Calculated properties

At the r²SCAN+D3(BJ) level, C14H10N4S4 (C2/m) (-2.4% uniaxial strain along [001]) shows a lattice constant a of 27.73 Å, a lattice constant b of 3.245 Å, a lattice constant c of 7.747 Å, a density of 1.752 g/cm³, a mean distance to the nearest neighbour of 1.202 Å and a shortest distance from H to its first shell of neighbours of 1.021 Å. According to hybrid DFT (HSE06), Hf4Pt3Pd (Pm) has a volume of 18.6 Å³/atom.